Computed values

At the r2SCAN level, Fe<sub>3</sub>Ni<sub>2</sub>Pt<sub>4</sub> (C2/m) shows a Fe 3d PDOS per atom integrated over occupied states of 6.5, a normalized first moment of the occupied Fe 3d projected density of states about E<sub>F</sub> of -3.57 eV, a Ni 3d PDOS per atom integrated over occupied states of 8.8, a normalized first moment of the occupied Ni 3d projected density of states about E<sub>F</sub> of -2.01 eV, a Pt 5d PDOS per atom integrated over occupied states of 9.0 and a normalized first moment of the occupied Pt 5d projected density of states about E<sub>F</sub> of -3.84 eV.